Calculated properties

distorted cubic TaN(100) without adsorbates, surface N atom (bonded to 4 Ta, and to C of the adsorbate; 0.3 Å above the adsorbate-free surface's top heavy atom) beside intact adsorbed EtCOOH, coverage 0.65 per nm² / r2SCAN on r2SCAN+rVV10 geometries (remark: the thin slab distorts; the surface is metastable, as it has a lower form; at best metastable, as a reacted form is lower) / ground-state Bader charge of N -1.46 e / Bader charge of N with the core hole (hole charge included) -1.30 e
hydroxyl-covered monoclinic ZrO2(-111) with a bridging OH density of 4.5 × 10¹⁴ cm⁻², N atom (bonded to 2 C and Si) of intact adsorbed SiH3(NiPr2), coverage 0.75 per nm² / HSE06 ΔSCF on r2SCAN+rVV10 geometries (remark: its lab check passed, but had no case like this; a bond of the surface opens) / N 1s core-level binding energy (CLBE, from the surface's pre-adsorption vacuum level, aligned to one measured peak) 402.00 eV
interstitial zinc near the interface between amorphous Al2O3 and the underlying amorphous InGa3Zn2O8, 5.8 Å into the amorphous InGa3Zn2O8 from interface 1, bonded to 3 O at charge +2, Fermi level at the VBM of amorphous InGa3Zn2O8, against hcp Zn / HSE06 hybrid DFT (remark: one site in one model; a hybrid's energy for a metal is a doubtful reference; not checked against measurements) / defect formation energy E_f for q = +2 -5.21 eV
β-Si3N4(10-10) with 4.5 NH2 and 4.5 NH per nm², band of the N-H stretch of weakly hydrogen-bonded NH bonded to Hf and Si (one mode per cell) at the reacting site after the step N-H* + Hf(NMe2)4 → N-Hf(NMe2)3* + HNMe2, 1.3 nm² cell / DFT (PBEsol) (remark: the product may have lower forms) / d_avg of the bonds involved in the stretching mode 1.027 Å
Ru/Si-terminated CsCl-type RuSi(110) precovered with 14.4 Si per nm², with SiH3SiHSiH3 adsorbed, 0.97 nm² cell / r2SCAN+rVV10//rev-vdW-DF2 (remark: the same calculation in rev-vdW-DF2 missed its lab check on clean surfaces; the surface itself rearranges) / E_form using SiH4 gas and H2 gas as references -0.56 eV
clean AlN(10-10), recoil ejection of Al from the surface, kick 50° from the outward normal at a random open azimuth to the Al atom, which has 3 Al-N bonds to the surface and lies 0.21 Å below the highest atom, 0.93 nm² cell at 0 K, one trajectory after a recoil of 22.91 eV / r2SCAN molecular dynamics / displacement of Al along the outward surface normal after 58.77 fs 3.51 Å / displacement of Al along the outward surface normal after 75.92 fs 4.02 Å / displacement of Al along the outward surface normal after 96.04 fs 4.52 Å
SiH3Cl* ⟶ SiH3* + Cl* on a 15.8 nm⁻² Si-precovered, Si-terminated PtSi(011) surface (b < a < c), 1.58 nm² cell / rev-vdW-DF2 (remark: this method missed its lab check on clean surfaces' barriers; the surface itself rearranges; the layer rearranges into a lower form than its reference; the search may have missed a lower arrangement of the layer) / activation barrier for the back reaction starting from separately adsorbed products 1.75 eV
molybdenum monocarbide in No. 187, In_C center / r2SCAN meta-GGA / QTAIM atomic charge q(In) 0.06 e / magnetic moment on the In atom 0 μ_B / relaxation volume 18.1 Å3 / shortest In-Mo interatomic distance 2.42 Å / shortest In-C interatomic distance 2.82 Å
polar orthorhombic (Pca21) Hf0.25Zr0.75O2 with Ti on 3.12% of the cation sites, stress-free, one quasi-random Zr24Hf7TiO64 cell / r2SCAN+rVV10 / ECN(Ti) 5.9 / average length of bonds to Ti 2.015 Å / ECN(Zr) 6.7 / average length of bonds to Zr 2.145 Å / ECN(Hf) 6.8 / average length of bonds to Hf 2.132 Å
theta-Al2O3 in C2/m, Si on Al's site next to a vacancy of Al, charge -2, C2h symmetry / r2SCAN meta-GGA / average distance between the defect Si atom and 2 neighboring O atoms 1.743 Å / net integrated spin magnetization 0 μ_B
Ge(100)-(2×1), with one SH and one H on each dimer, and every SH on the same side of the row, band of the bend of GeH bonded to three Ge (2 modes per cell) at the reacting site after the step S-H* + MoO2Cl2 → S-MoO2Cl* + HCl, 1.3 nm² cell / r2SCAN+rVV10 (remark: the product may have lower forms) / lowest harmonic normal-mode frequency within the band 546 cm-1 / ν̃_harm of the band's highest-wavenumber component 570 cm-1
breaking of the Si-Ge bond in a cluster model of SiGe, Si(GeH3)(OH)2-GeH3, on reaction with HF in the aqueous phase, 4 further explicit waters, etchant at 1 mol/L, associative path / ωB97M-V/SMD//B3LYP-D4 (remark: this method missed its lab check) / electronic energy of the product complex relative to the isolated reactants -150.7 kJ/mol
chlorinated monoclinic HfO2(-111), with 2.3 terminal Cl and 6.9 bridging Cl per nm², recoil ejection of O from the surface, kick along the outward normal to the O atom, which has 4 O-Hf bonds to the surface and lies 3.14 Å below the highest atom, 1.31 nm² cell at 0 K / r2SCAN molecular dynamics (remark: not checked against measurements) / outward kinetic energy of escaped oxygen (estimated, 13.65 eV recoil) 1.80 eV
gaseous NbBr5, name: niobium pentabromide / CCSD(T)//ωB97X-D3(BJ) (remark: not checked against measurements) / IP_vert 9.97 eV / adiabatic IE with rearrangement upon ionization 9.22 eV / EA_v 3.05 eV / adiabatic electron affinity E_ea 3.38 eV / first VDE of the corresponding monoanion 3.40 eV
SiO2 on relaxed Si0.5Ge0.5(001), Ge dangling bond (backed by two Si and one Ge) (charge -1; 0.7 Å into the Si0.5Ge0.5 from the interface; nearest its centre are Ge at 0.0 Å, Si at 2.5 Å and Si at 2.5 Å) in a stack / PBEsol on HSE06 geometries (remark: atoms' shifts narrowly missed their lab check; one small model of the interface; the alloy is an ordered stand-in) / initial-state shift in the 2p binding energy of one silicon atom caused by the defect centered 3.9 Å away -0.41 eV / initial-state shift in the 1s binding energy of one oxygen atom caused by the defect centered 4.0 Å away -0.30 eV / initial-state shift in the 2p binding energy of one silicon atom caused by the defect centered 4.0 Å away -0.29 eV / initial-state shift in the 2p binding energy of one silicon atom caused by the defect centered 4.2 Å away -0.24 eV / initial-state shift in the 2p binding energy of one germanium atom caused by the defect centered 4.2 Å away -0.27 eV
clean Ru(0001), surface Ru atom (bonded to 9 Ru, and to C of the adsorbate; level with the adsorbate-free surface's top heavy atom) beside reacted Ru(EtCp)2 (rearranged), coverage 0.99 per nm² / r2SCAN on r2SCAN+rVV10 geometries (remark: other products may be lower) / ground-state Bader charge of Ru 0.10 e / Bader charge of Ru with the core hole (hole charge included) -0.20 e
amorphous mixed oxide of indium, gallium and zinc in the atomic proportions 1:3:6, interstitial H (charge 0; as H on metal; nearest metals Zn at 1.7 Å, In at 2.3 Å, Zn at 2.5 Å, Ga at 2.6 Å and Ga at 3.2 Å) / HSE06 hybrid DFT (remark: not checked against measurements; a learned potential made the glass; the structure isn't a minimum in HSE06) / formation energy of this charge state above the mean of its two neighbours, positive if never stable, hydride only at -1 2.09 eV
gas-phase ligand exchange Cu(iPr-amd) + SiH(CH3)3 → CuH + Si(CH3)3(N(C(CH3)(NCH(CH3)2))(CH(CH3)2)), iPr-amd: N,N'-diisopropylacetamidinate / PW6B95-D3(BJ)//ωB97X-D3(BJ) (remark: not checked against measurements) / ΔH_rxn at 298 K 16.2 kJ/mol
Mo in Im-3m, randomly placed Cl atoms on Mo sites, 12.0 per 100 lattice sites / DFT (PBEsol) (remark: many defects may have changed form on relaxing) / root-mean-square displacement of atoms from their ideal lattice positions 0.24 Å / largest principal strain against the perfect crystal at equal volume, in any cell, uncertain by up to 2 points 0.5 %
cyclo[CH2CH2CH2CH2CH2]* ⟶ cyclo[CH2CH2CH2CH2CH]* + H* on Mo5Si3(110) with Si termination / RPBE//rev-vdW-DF2 (remark: the reactant is unbound in this method, so this means little) / activation energy (E_a) relative to the adsorbed reactant state 1.48 eV
Ta2AlC in P63/mmc, F trapped at a vacancy of Al, F next to 2 Al and 2 Ta, including the vacancy's formation, F taken from F2 gas, removed Al referred to the pure element / PBEsol on rescaled r2SCAN geometries (remark: not checked against measurements) / solution energy E_sol excluding zero-point energy -0.28 eV / impurity solution energy after r2SCAN zero-point correction -0.26 eV
reaction Co(iPr-amd)2* → Co(CH3CH(CH3)NC(CH2)NCH(CH3)CH3)(iPr-amd)* + H* on Si-terminated CoSi2(111) precovered with 0.7 iPr-amd per nm², 1.49 nm² cell, iPr-amd: N,N'-diisopropylacetamidinate / r2SCAN+rVV10//rev-vdW-DF2 (remark: the same calculation in rev-vdW-DF2 missed its lab check on clean surfaces' barriers; the barrier may be far too high, as the path may not begin at the reactant's lowest pose; the clean surface was searched harder than the layer; may be bound too weakly, as this method favours another spin; it binds differently on the clean surface) / transition-state destabilization relative to the clean surface, both energies referenced to the gas (positive = less stable) 2.12 eV
added Ti atom in a-HfSiO4, charge +3, mean over cells / DD-PBE0 on r2SCAN geometries (remark: not checked against measurements; a learned potential made the glass) / barrier to diffuse 10 Å from its lowest-energy site 2.54 eV
heavily doped BP (F-43m) with 1.56% substitution of P by Te ([Te] = 6.7×10²⁰ cm⁻³), periodic array of neutral dopants, at the undoped r2SCAN lattice, no spin-orbit coupling / TASK on r2SCAN geometries (remark: not checked against measurements) / E_F relative to the CB edge 0.198 eV